First-principles data

Calculations on a free-standing (101) film of 8 cation layers cut from polar orthorhombic (Pca21) Hf0.5Zr0.5O2 (polar axis c, Hf and Zr in alternate planes, with 1 × (O replaced by 2 Cl) on each face per 37 Å² cell) with r2SCAN+rVV10 (remark: not checked against measurements; it may have no barrier to the lower form; only metastable) yield a vacuum-level shift on going from the negatively to the positively polarised face of -1.80 eV.